DFT results

Ti2Bi [I4/mmm], gap: HSE06, wavelength: 248, period: 100, width: 30, height: 150
functional: PBEsol, with independent particles
248 nm refractive index (RI) of the film: 2.25
film k at 248 nm: 2.67